## first intermediate in the aqueous cleavage of the Si-N bond of Si(OH)2-NH in the ring Si(OH)2NH(SiH2NH) (a cluster model of silicon nitride) by water (helped by H3PO4), 3 further explicit waters, etchant at 1 mol/L, associative path; at this point: adduct
ωB97M-V/SMD//B3LYP-D4 results
Wiberg bond index of the Si–N bond to the leaving group: 0.75
IAO charge on the central Si atom: 1.82 e
IAO partial charge of the leaving nitrogen atom: -1.19 e

## wurtzite AlN, B interstitial, in the lowest form on its migration path
DFT (PBEsol) results
remark: not checked against measurements
lowest principal value of the elastic dipole tensor for q = +3, E_F = E_VBM (positive = expansive): -0.8 eV
intermediate principal component of the defect elastic dipole in charge state +3, Fermi energy at the valence-band maximum, positive for a defect that expands the host: -0.8 eV
P_1 in the +3 charge state for E_F = E_v (elastic dipole principal values ordered P_1 ≥ P_2 ≥ P_3, positive for dilatation of the crystal): 31.5 eV

## N vacancy in a stack of amorphous SiO₂ sandwiched between TiN(001) electrodes, with an excess of 1.7 O per nm², in the electrode's outer plane at interface 1, at a site bonded to 5 Ti, 8.6×10¹³ per cm²
r2SCAN meta-GGA results
remark: one site in one model; not checked against measurements
defect formation energy at the electrode Fermi level, referenced to N₂ molecules: 3.03 eV

## wurtzite GaN with La on 16.7% of the cation sites, stress-free, one quasi-random Ga40La8N48 cell, uniform polarization reversal through the layered hexagonal structure
r2SCAN meta-GGA results
remark: not checked against measurements
ferroelectric switching barrier: 400.2 meV per formula unit
reaction energy of polarization switching, E_final − E_initial, without dopant rearrangement: 9.4 meV per formula unit
spontaneous polarisation along c, taken as half the switched charge: 119.5 μC/cm²

## MoO2Cl2 adsorbed on Si0.5Ge0.5(100)-(2×1), with one Cl on each dimer atom, coverage 0.82 per nm², reacted: MoO2Cl3 (with Cl from the surface, on Si)
RPBE-D3//r²SCAN+rVV10 results
remark: not checked against measurements; one random arrangement of the alloy; other products may be lower
adsorption energy with surface reaction, referenced to the gas-phase molecule (exothermic negative): -0.20 eV

## a free-standing (101) film of 8 cation layers cut from polar orthorhombic (Pca21) HfO2, polar axis c, with 4 H2O taken up on each face and 1 × (H⁺ taken off on the positive face and H⁺ added on the negative face) per 36 Å² cell
PBEsol on r²SCAN+rVV10 geometries results
remark: not checked against measurements
surface energy (mean of both faces, relative to the crystal and free H2O at 0 K): -0.57 J m⁻²
E_rel w.r.t. monoclinic P21/c bulk and H₂O(g) at 0 K: -101.3 meV per cation
energy of the parent bulk crystal relative to the bulk monoclinic (P21/c) phase: 60.0 meV per cation
reaction energy ΔE_rxn for H₂O uptake (per cell, bare-film reference, negative if downhill): -11.530 eV

## copper–iodine neutral-atom pair in isolation, lowest electronic state found, classical scattering by the repulsive part of the potential, by centre-of-mass energy
scalar-relativistic CCSD(T) results
remark: not checked against measurements
diffusion cross section at 100 eV: 4.32 Å²
diffusion cross section at 300 eV: 2.82 Å²
diffusion cross section at 1000 eV: 1.58 Å²

## CsCl-type LaTl [Pm3̄m], r2SCAN structure
r²SCAN with spin–orbit coupling + Boltzmann transport with a constant mean free path results
remark: not checked against measurements
transverse ordinary magnetoresistance Δρ/ρ_0 (three-axis mean, B × mean free path = 100 T·nm): 0.68 %
transverse ordinary magnetoresistance Δρ/ρ_0 (three-axis mean, B × mean free path = 1000 T·nm): 26 %
orbital Δρ_∥/ρ_0 averaged over three axes at Bℓ = 100 T·nm: 0.24 %
orbital Δρ_∥/ρ_0 averaged over three axes at Bℓ = 1000 T·nm: 5.4 %

## the reaction CHCH2CH2C* → CCH2CH2C* + H* on Ir(111)
RPBE//rev-vdW-DF2 results
remark: the saddle has no imaginary mode on a rigid slab
energy barrier for the surface reaction from the adsorbed initial state: 0.05 eV

## Ti(CH3NCH2)(N(CH3)2)Cl2 adsorbed on Al-terminated Al3Ti(110)
RPBE//rev-vdW-DF2 results
remark: the same calculation in rev-vdW-DF2 missed its lab check
formation energy w.r.t. Ti(s) + CH₄(g) + NH₃(g) + HCl(g) + H₂(g): 1.47 eV

## O vacancy with added F near the interface of HfO2/SiO2 on Si0.75Ge0.25(001) strained to Si, 0.1 Å into the amorphous SiO2 from interface 1, the upper (001) face of Si0.75Ge0.25 against SiO2
HSE06 hybrid DFT results
remark: one site in one model
total spin moment in charge state -1: 0.00 μ_B
shortest bond distance from the F atom, to a neighbouring Si, charge state -1: 1.68 angstrom
IAO partial charge on F (charge state -1): -0.60 e

## InGaZnO₄ in the amorphous state, In atom (neighbours O at 2.12, 2.19, 2.19, 2.21 and 2.28 Å; H at 1.79 Å; nearest metal Ga at 2.96 Å; 1.79 Å from the defect) at interstitial H (charge -1; as H on metal; nearest metals In at 1.8 Å, In at 1.8 Å, Ga at 2.7 Å, Ga at 3.1 Å and In at 3.2 Å)
r2SCAN meta-GGA results
remark: not checked against measurements; a learned potential made the glass; usually not the lowest form at this charge; without the cell's charged background, about 0.2 eV higher per unit of positive charge; with the core hole its sign may differ
In 1s BE shift (initial state only) vs. mean In BE of the defect-free film: -0.14 eV
initial-state In 1s core-level binding energy shift relative to the same atom in the defect-free structure: 0.04 eV

## a-Si₃N₄ with 4.3 NH₂/nm² and 4.3 NH/nm², etch step (*N)3Si(NH2) + H2O(g) → (*N)3Si(OH) + NH3(g) (H2O replacing NH2), at the Si that starts bonded to N at 1.72, N at 1.75, N at 1.77 and N at 1.77 Å, whose 1.72 Å bond breaks, 1.16 nm² cell
r²SCAN+rVV10 results
remark: one patch of a glass that a learned potential made; one site of one small amorphous model; the surface is metastable, as it has a lower form
barrier ZPE correction (referenced to the adsorbed initial state): -0.01 eV
transition-state ZPVE relative to that of the separated reactants: 0.09 eV
ΔE_ZPE of adsorption into the pre-reaction state: 0.11 eV

## the aqueous cleavage of the Si-O bond of Si(OH)3-OH by NH2OH (by its O), 3 further explicit waters, etchant at 1 mol/L, an alternative to the lowest path found, associative path
DLPNO-CCSD(T)/CBS//B3LYP-D4 plus ωB97M-V/SMD solvation results
remark: this method missed its lab check; a structure keeps a stray imaginary mode
largest free energy barrier at 25 °C measured from the reactants or any preceding minimum: 80.6 kJ/mol

## an α-In2Se3-type monolayer of Ga2S3, at +2% biaxial strain, in a form that is polar, but stacked as AbBaC, on the polar form's lattice
DFT-LDA results
remark: not checked against measurements
energy relative to the polar phase: 5.57 meV per 5-atom cell

## H atom transfer from adsorbed CH₃CH₂CH₂CH₃ to the Si-terminated Mo₃Si(110) surface, leaving CH₃CH₂CH₂CH₂*
harmonic transition-state theory on optB88-vdW//rev-vdW-DF2 results
remark: the same calculation in rev-vdW-DF2 missed its lab check on barriers; the barrier may be too low, as DFT didn't follow the whole path
log10 of the forward rate constant in s⁻¹ at 200 °C: 0.6
log10 of the forward rate constant in s⁻¹ at 300 °C: 2.5
log10 of the forward rate constant in s⁻¹ at 400 °C: 3.8
log10 of the site-normalized backward rate constant in s⁻¹ at unit coverages, 300 °C: 4.9
log10 of the reactive sticking coefficient at 300 °C: -9.2

## interstitial H atom close to the interface between Al₂O₃ and 4H-SiC(0001), 3.7 Å into the amorphous Al2O3 from interface 1, the Si face, (0001), of 4H-SiC against Al2O3, bonded to 1 O at charge +1, bonded to 2 Al at charge -1
HISS results
remark: one site in one model; its depth differs with its charge; the same calculation in HSE06 missed its lab check
defect level (+1/-1) above E_V of 4H-SiC: 2.60 eV

## gas-phase reaction Si(NH2)(OMe)3 → Si(OMe)3 + NH2
PBE0-D3(BJ) results
remark: not checked against measurements
DH_298 (bond dissociation enthalpy): 463.7 kJ/mol
entropy change of the reaction at 298 K and 1 bar: 163 J/(mol K)

## clean (101̄0) surface of GaN, reaction N2H4(g) → NH2* + NH2* (dissociative adsorption; NH2 goes to the Ga atom and NH2 to the N atom) at two top atoms that surface each other across a trough (bare Ga and bare N), 1.32 nm² cell
r²SCAN+rVV10 results
N-Ga internuclear distance across the new bond in the optimized product structure: 2.09 angstrom
bond distance of the new N-N bond in the product state: 1.47 angstrom

## [Ga(C₂H₃O₂)₂(H₂O)₄]⁺ in aqueous solution, octahedral, singlet, ligand bound by 2 carboxyl O; ligand, in any protonation state: acetate
ωB97M-V/SMD//B3LYP-D4 with 12 explicit outer waters results
net IAO charge on the outer-sphere waters: 0.46 e

## a free-standing (100) film of 2 cation layers cut from cubic (fluorite, Fm-3m) CeO2, bare
one-shot HSE06 on r²SCAN+rVV10 orbitals and geometries results
remark: this method missed its lab check; it may have no barrier to the lower form; only metastable; the k-mesh can miss a band edge
IE from the bulk valence band edge (higher-E_vac face): 7.22 eV
bulk-referenced IP of the surface with the lower vacuum energy: 7.18 eV

## homogeneous gas reaction MoOF₄ + SiCl₃ → MoOF₃ + SiCl₃F (abstraction route)
ωB97M-V//ωB97X-D3(BJ) results
remark: this method missed its lab check on transition metals' reaction enthalpies
enthalpy change of the reaction at 298 K: -232.7 kJ/mol
reaction Gibbs energy Δ_rG at 100 °C and 1 bar: -241.8 kJ/mol
reaction Gibbs energy Δ_rG at 200 °C and 1 bar: -243.9 kJ/mol
reaction Gibbs energy Δ_rG at 300 °C and 1 bar: -245.9 kJ/mol
reaction Gibbs energy Δ_rG at 400 °C and 1 bar: -247.8 kJ/mol

## Al(CH₃)₃/IrAl(110) with mixed Al/Ir termination
detailed balance with unit sticking on optB88-vdW//rev-vdW-DF2 results
remark: the same calculation in rev-vdW-DF2 missed its lab check on binding energies; a bond is so stretched that an adsorbate may be little more than its pieces; some starts fell apart, so it may be short-lived
lg(k_des/s⁻¹) at T = 200 °C: -0.5
lg(k_des/s⁻¹) at T = 300 °C: 2.5
lg(k_des/s⁻¹) at T = 400 °C: 4.7

## a free-standing (101) film of 6 cation layers cut from polar orthorhombic (Pca21) Hf0.5Zr0.5O2, polar axis c, Hf and Zr in alternate planes, with 3 H2O taken up on each face and 1 × (H⁺ taken off on the positive face and H⁺ added on the negative face) per 37 Å² cell
LDA on r²SCAN+rVV10 geometries results
remark: not checked against measurements
surface energy (mean of both faces, relative to the crystal and free H2O at 0 K): -0.45 J m⁻²
E_rel w.r.t. monoclinic P21/c bulk and H₂O(g) at 0 K: -127.3 meV per cation
energy of the parent bulk crystal relative to the bulk monoclinic (P21/c) phase: 43.3 meV per cation
reaction energy ΔE_rxn for H₂O uptake (per cell, bare-film reference, negative if downhill): -11.691 eV

## ScAl [Pm3̄m], O trapped at a vacancy of Al, O next to 1 Al and 4 Sc, including the vacancy's formation, O taken from H2O with release of H2, removed Al referred to the pure element
PBEsol on rescaled r²SCAN geometries results
remark: not checked against measurements
dissolution energy neglecting zero-point vibrations: -1.16 eV
ZPE-corrected solution energy (ZPE from r2SCAN): -1.38 eV

## 4H-SiC [P63mc], Cr on Si's site, 4H polytype, charge +1, spin 1/2, on the hexagonal site of Si, about C1 symmetry, nucleus: Si with 4 C at 1.88 to 1.90 Å, 3.1 Å from the atom with the most spin, mean of 2 alike
PBEsol on HSE06 geometries results
remark: the isotropic part lacks core polarization
Fermi-contact hyperfine coupling a for silicon-29: -35.2 MHz
anisotropic ²⁹Si hyperfine constant b (A∥ = a + 2b): -2.68 MHz

## amorphous SiO₂ with 4.1 OH/nm², band of the O-H stretch of weakly hydrogen-bonded OH bonded to Si (one mode per cell) at the reacting site after the step O-H* + SiH2I2 → O-SiH2I* + HI, 1.5 nm² cell
DFT (PBEsol) results
remark: such values missed their lab check in r2SCAN+rVV10; one small patch, and a learned potential made the glass; the product may have lower forms
harmonic frequency ω: 3406 1/cm

## W(110) (clean surface), methanethiol adsorbed, 1.13 nm² cell
r²SCAN+rVV10 results
energy of molecular adsorption, with negative values meaning bound: -1.90 eV

## gaseous O2CH, name: the neutral radical of the formato ligand
ωB97M-V without VV10//ωB97X-D3(BJ) results
dipole moment: 1.89 D

## wurtzite BeO, Li interstitial, charge +1, no free-carrier scattering, averaged over directions
PBEsol (partly with r²SCAN force constants) + T-matrix and Boltzmann transport results
remark: the same calculation in r2SCAN missed its lab check on dopants that give free carriers; the defect's scattering is probably a little low
threshold defect concentration (10% decrease in lattice thermal conductivity κ_lat, 300 K): 1.7e+19 cm^-3
threshold defect concentration (50% decrease in lattice thermal conductivity κ_lat, 300 K): 3.2e+20 cm^-3

## hydroxyl-terminated β-Ga₂O₃(010), 5.8 terminal OH and 5.8 bridging OH per nm², reaction O-H* + Sn(tBu)(NMe2)3 → O-Sn(tBu)(NMe2)2* + HNMe2 (first ligand exchange), 1.37 nm² cell
ωB97M-V//r²SCAN+rVV10 results
remark: not checked against measurements; other bonds change too
E_rxn (separated products vs. separated reactants): -1.30 eV
ΔE_rxn from the separated reactants to the adsorbed products, prior to desorption: -1.36 eV

## silicon–krypton neutral-atom pair in isolation, lowest electronic state found, spin-unrestricted
scalar-relativistic r²SCAN results
twice the total spin projection (2S_z) at 1.2 Å: 2
twice the total spin projection (2S_z) at 1.3 Å: 2
twice the total spin projection (2S_z) at 1.4 Å: 2
twice the total spin projection (2S_z) at 1.5 Å: 2
twice the total spin projection (2S_z) at 1.6 Å: 2
twice the total spin projection (2S_z) at 1.8 Å: 2